{"compound": "reconstructed C54 TiSi2(001) slab with 7.7 F per nm² adsorbed", "system": "reaction HF(g) → F(surface) + 1/2 H2(g), A = 1.57 nm² per surface cell", "method": "RPBE//r2SCAN+rVV10", "remark": "not checked against measurements; a rebuilt layer, which a real surface needn't reach", "mean reaction energy (from zero up to this coverage) [eV]": -1.17}
{"compound": "Q³ α-cristobalite SiO2(101) surface (4.9 SiOH nm⁻²)", "system": "band of the bend of OH bonded to Hf (one mode per cell) at the reacting site after the step O-HfCl(OH)2* + H2O → O-Hf(OH)3* + HCl (earlier: HfCl4 binds at O-H and loses Cl as HCl, then H2O replaces the grafted group's Cl with OH, releasing HCl (twice)), A_cell = 1.6 nm²", "method": "rev-vdW-DF2", "remark": "not checked against measurements; the product may have lower forms; less sure, as it couples to atoms that were held", "infrared intensity (per cell, field normal to the surface) [km/mol]": 9.6}
{"compound": "GaN", "system": "Rh incorporated on the Ga sublattice, charge +1, spin 1/2, about C1 symmetry, nucleus: Ga with 4 N at 1.93 to 1.98 Å, 3.25 Å from the atom with the most spin", "method": "PBEsol on HSE06 geometries", "quadrupole coupling eQVzz/h of ⁶⁹Ga [MHz]": 12.1, "net spin on the atom (in its Voronoi cell) [electrons]": 0.009}
{"compound": "AlH(CH3)Cl adsorbed on θ-CuAl2(101) (Al/Cu-terminated)", "method": "RPBE//rev-vdW-DF2", "remark": "the same calculation in rev-vdW-DF2 missed its lab check on binding energies", "harmonic free energy of adsorption at 10 Pa (200 °C) [eV]": 0.55, "harmonic free energy of adsorption at 10 Pa (300 °C) [eV]": 0.82, "harmonic free energy of adsorption at 10 Pa (400 °C) [eV]": 1.08}
{"compound": "a single Cu adatom on monolayer WSe2 under 3% of biaxial tension", "method": "rev-vdW-DF2", "remark": "the same calculation in r2SCAN+rVV10 missed its lab check on metal adatoms", "adsorption energy from the free atom (negative if bound) [eV]": -1.089}
{"compound": "amorphous In2O3", "system": "O atom (bonded to 4 In at 2.09 to 2.39 Å), defect-free, quenched sample 5", "method": "r²SCAN", "remark": "such values missed their lab check; a learned potential made the glass", "quadrupole coupling C_Q of ¹⁷O [MHz]": 3.71, "field-gradient asymmetry η": 0.22}
{"compound": "amorphous Ga-Zn oxide (Ga:Zn = 1:5)", "system": "Zn atom (bonded to 4 O; 3.66 Å from the defect) at an O vacancy holding two H (charge +2; as one H on metal and a hydroxyl; the missing O was bonded to 4 Zn; nearest metals Zn at 1.9 Å, Zn at 2.0 Å, Zn at 2.4 Å, Zn at 2.7 Å and Zn at 3.5 Å)", "method": "HSE06 on r2SCAN geometries", "remark": "such values missed their lab check; a learned potential made the glass; the sign means little, as η is near 1", "quadrupole coupling C_Q of ⁶⁷Zn [MHz]": -26.9}
{"compound": "a free-standing (101) film of 6 cation layers cut from tetragonal (P42/nmc) ZrO2", "system": "indexed on a 3.6 × 3.6 × 5.2 Å cell, bare, doped with 1 Ta for Zr and 1 N for O per 45 Å² cell, dopants in the middle layers", "method": "PBEsol on r2SCAN+rVV10 geometries", "remark": "not checked against measurements", "solution energy (taking up monoclinic TaON and giving off monoclinic ZrO2) [eV per Ta]": 0.676, "magnitude of the change on doping in the vacuum-level step [eV]": 0.09}
{"compound": "short-circuited Pt/o-Hf0.5Zr0.5O2/Pt heterostructure (polar Pca2_1 phase, all layers (111)-oriented)", "system": "6 cation planes thick, ordered alloy, fcc Pt strained to fit the film, abrupt single-domain model, polarization counted from cubic fluorite, with 1/2 N added for each outermost cation at its top interface, polarized toward the top interface", "method": "PBEsol on r2SCAN+rVV10 geometries", "remark": "the same calculation in HSE06 missed its lab check; an electrode reconstructed", "electron barrier (interface that the polarization points away from) [eV]": 2.09, "electron barrier (interface that the polarization points toward) [eV]": 1.83, "hole barrier (interface that the polarization points away from) [eV]": 1.96, "hole barrier (interface that the polarization points toward) [eV]": 2.22}
{"compound": "wurtzite AlN", "space_group": "P63mc", "system": "Pd on Al's site, charge -3, no free-carrier scattering, 1e20 defects/cm³, 300 K, relaxation-time approximation", "method": "PBEsol (partly with r2SCAN force constants) + T-matrix and Boltzmann transport", "remark": "the same calculation in r2SCAN missed its lab check on dopants that give free carriers; the defect's scattering is probably a little low; from a small supercell, whose images affect the defect strongly; rough, as an atom is too loosely held to be harmonic", "phonon frequency (below which 50% of the heat is carried) [THz]": 3.9, "phonon mean free path (below which 50% of the heat is carried) [nm]": 140}
{"compound": "OZn", "system": "Fe at an interstitial site, 1 × 10^20 defects per cm^3, each with charge +2 and 4 unpaired electrons, no phonon scattering by free carriers", "method": "r2SCAN + T-matrix and Boltzmann transport", "remark": "this method missed its lab check on dopants that give free carriers; the defect's scattering is probably a little low; leaves out scattering by the defect's spin or reorientation", "lattice thermal conductivity at 300 K (perpendicular to c) [W/(m K)]": 26.5, "lattice thermal conductivity at 300 K (along c) [W/(m K)]": 26.5}
{"compound": "amorphous SrTiO3", "system": "reaction Sr-O + HCl → Sr-Cl + H-O of one molecule with one Sr-O bond, at one 2.44 Å bond picked for a low product, with the attacked Sr bonded to 7 O, and the leaving O to 1 Ti and 3 Sr at angles of 100°, 105° and 111° to the bond", "method": "PBE0-D3(BJ) on r2SCAN+rVV10 geometries", "remark": "a learned potential made the glass; the molecule splits at another bond first; the attacked bond doesn't fully break", "computed gap of the cell at Γ (in the product) [eV]": 5.12}